Simulation summary

| compound | system | method | remark | result |
|---|---|---|---|---|
| amorphous phase of In-Ga-Zn-O with 3:1:2 cation stoichiometry | O atom (neighbours Zn at 1.98 Å (which has 4 O), Zn at 1.99 Å (4 O), In at 2.12 Å (5 O), In at 2.20 Å (4 O); 2.84 Å from the defect) at an O vacancy (charge +1; the missing O was bonded to 4 In; nearest metals In at 1.9 Å, In at 2.2 Å, In at 2.3 Å, In at 2.4 Å and Ga at 3.4 Å) | HSE06 on r2SCAN geometries | a learned potential made the glass; it may ionize in a larger cell | net s spin on the atom (in its PAW sphere) 0.011 electrons; net p spin on the atom (in its PAW sphere) 0.086 electrons |
| amorphous phase of In-Ga-Zn-O with 1:2:1 cation stoichiometry | Ga atom (neighbours O at 1.82, 1.83 and 1.90 Å; H at 2.20 Å; nearest metal Zn at 2.74 Å; 1.72 Å from the defect) with the most spin in its sphere at an O vacancy holding one H (charge 0; as H on metal; the missing O was bonded to 1 In, 2 Ga and 1 Zn; nearest metals Ga at 1.7 Å, In at 1.8 Å, Ga at 2.1 Å, Zn at 2.6 Å and Zn at 3.6 Å) | LAK on r2SCAN geometries | a learned potential made the glass; this form is never the stable one in HSE06 | net s spin on the atom (in its PAW sphere) 0.072 electrons; net p spin on the atom (in its PAW sphere) 0.098 electrons; net d spin on the atom (in its PAW sphere) 0.013 electrons |
| a-InGaZnO₄ obtained at a quenching rate of 3 K ps⁻¹ | O atom (neighbours Ga at 1.92 Å (which has 4 O), Zn at 1.94 Å (4 O), Ga at 2.00 Å (4 O), Ga at 2.18 Å (5 O); 2.53 Å from the defect) at interstitial H (charge 0; as H on metal; nearest metals Zn at 1.8 Å, Zn at 2.1 Å, In at 2.6 Å, Zn at 2.8 Å and In at 3.1 Å) | HSE06 on r2SCAN geometries | a learned potential made the glass; the structure isn't a minimum in HSE06; this form is never the stable one in HSE06 | net s spin on the atom (in its PAW sphere) 0.003 electrons; net p spin on the atom (in its PAW sphere) 0.048 electrons |
| amorphous phase of In-Ga-Zn-O with 2:1:2 cation stoichiometry | In atom (neighbours O at 2.13, 2.16, 2.19, 2.25, 2.26 and 2.38 Å; nearest metal Zn at 3.10 Å; 4.49 Å from the defect) at an O vacancy (charge +1; the missing O was bonded to 2 In, 1 Ga and 1 Zn; nearest metals Ga at 1.8 Å, Zn at 1.9 Å, In at 2.7 Å, In at 2.8 Å and Zn at 3.3 Å) | HSE06 on r2SCAN geometries | a learned potential made the glass; this form is never the stable one in HSE06 | net s spin on the atom (in its PAW sphere) 0.003 electrons; net p spin on the atom (in its PAW sphere) 0.001 electrons; net d spin on the atom (in its PAW sphere) 0.000 electrons |
| gallium zinc oxide (amorphous, 1 Ga per 5 Zn) | Zn atom (neighbours O at 1.93, 1.95, 1.97 and 2.07 Å; nearest metal Zn at 2.77 Å; 2.82 Å from the defect) at an O vacancy (charge +1; the missing O was bonded to 1 Ga and 2 Zn; nearest metals Zn at 1.7 Å, Zn at 1.8 Å, Ga at 2.5 Å, Zn at 2.7 Å and Zn at 2.8 Å) | HSE06 on r2SCAN geometries | a learned potential made the glass; this form is never the stable one in HSE06 | net s spin on the atom (in its PAW sphere) -0.003 electrons; net p spin on the atom (in its PAW sphere) -0.002 electrons; net d spin on the atom (in its PAW sphere) 0.008 electrons |
| amorphous In-Zn oxide (In:Zn = 1:2) | Zn atom (neighbours O at 1.89, 1.93 and 2.03 Å; H at 1.66 Å; nearest metal Zn at 2.90 Å; 1.66 Å from the defect) at interstitial H (charge 0; as H on metal; nearest metals Zn at 1.7 Å, Zn at 1.8 Å, Zn at 2.5 Å, Zn at 3.1 Å and In at 3.3 Å) | DFT-r2SCAN | a learned potential made the glass; the structure isn't a minimum in HSE06; this form is never the stable one in HSE06 | net s spin on the atom (in its PAW sphere) -0.001 electrons; net p spin on the atom (in its PAW sphere) 0.018 electrons; net d spin on the atom (in its PAW sphere) 0.034 electrons |
| amorphous phase of In-Ga-Zn-O with 1:3:6 cation stoichiometry | Zn atom (neighbours O at 1.92, 1.96, 1.97 and 1.98 Å; nearest metal Zn at 2.97 Å; 4.26 Å from the defect) at interstitial H (charge 0; as H on metal; nearest metals Ga at 1.8 Å, Ga at 2.5 Å, Zn at 2.7 Å, Zn at 3.1 Å and Zn at 3.3 Å) | HSE06 on r2SCAN geometries | a learned potential made the glass; this form is never the stable one in HSE06 | net s spin on the atom (in its PAW sphere) -0.001 electrons; net p spin on the atom (in its PAW sphere) 0.004 electrons; net d spin on the atom (in its PAW sphere) 0.009 electrons |
| amorphous phase of In-Ga-Zn-O with 1:3:2 cation stoichiometry | In atom (neighbours O at 2.13, 2.16, 2.17 and 2.37 Å; nearest metal Ga at 3.19 Å; 2.07 Å from the defect) with the most spin in its sphere at an O vacancy (charge +1; the missing O was bonded to 1 In and 2 Ga; nearest metals In at 2.1 Å, Ga at 2.1 Å, Ga at 2.8 Å, Ga at 3.2 Å and Ga at 3.3 Å) | HSE06 on r2SCAN geometries | a learned potential made the glass; it may ionize in a larger cell; this form is never the stable one in HSE06 | net s spin on the atom (in its PAW sphere) 0.184 electrons; net p spin on the atom (in its PAW sphere) 0.046 electrons; net d spin on the atom (in its PAW sphere) 0.004 electrons |